| Crystal | Symmetry | Case | Theory | Remark | Result |
|---|---|---|---|---|---|
| B2 nickel monoaluminide | - | Y replacing Al (Y_Al) | GGA-PBEsol | not checked against measurements | isotropic elastic dipole (positive for lattice expansion) 15.0 eV |
| diamond cubic silicon | Fd-3m | Ta at a substitutional site (Ta_Si), ground-state structure at each charge state q | DD-r²SCAN | - | principal value of the isotropic elastic dipole tensor, P, for q = -1 and EF = E_VBM (positive = expansive) 5.9 eV |
| germanium-I | - | B at a substitutional site (B_Ge), ground-state structure at each charge state q | r2SCAN meta-GGA | - | principal value of the isotropic elastic dipole tensor, P, for q = -1 and EF = E_VBM (positive = expansive) -10.1 eV |
| B2 ruthenium aluminide | Pm-3m | Ag replacing Ru (Ag_Ru) | RPBE | not checked against measurements | isotropic elastic dipole (positive for lattice expansion) 4.9 eV |
| zinc-blende SiGe | - | Ag replacing Si (Ag_Si), alloy with ordered site occupancies, energetically preferred defect structure taken separately for each charge | r2SCAN meta-GGA | the spin is unsure; not checked against measurements | isotropic elastic dipole in charge state 0 (positive for lattice expansion) 3.7 eV |
| periclase (magnesia) | - | Ge replacing Mg (Ge_Mg), ground-state structure at each charge state q | DD-r²SCAN | not checked against measurements | isotropic elastic dipole in charge state 0 (positive for lattice expansion) 10.8 eV |
| cubic BN | - | Zn on B's site, in its lowest form at each charge | DD-r²SCAN | not checked against measurements | principal value of the isotropic elastic dipole tensor, P, for q = -1 and EF = E_VBM (positive = expansive) 25.4 eV |
| W (tungsten) | Im-3m | P at a substitutional site (P_W) | r2SCAN meta-GGA | the same calculation in PBEsol missed its lab check | isotropic elastic dipole (positive for lattice expansion) -7.6 eV |
| 3C-silicon carbide | - | B replacing C (B_C), ground-state structure at each charge state q | HSE06 hybrid DFT | not checked against measurements | principal value of the isotropic elastic dipole tensor, P, for q = -1 and EF = E_VBM (positive = expansive) 7.7 eV |
| zinc-blende GaP | F-43m | P on Ga's site, in its lowest form at each charge | DD-r²SCAN | not checked against measurements | principal value of the isotropic elastic dipole tensor, P, for q = +2 and EF = E_VBM (positive = expansive) -1.0 eV |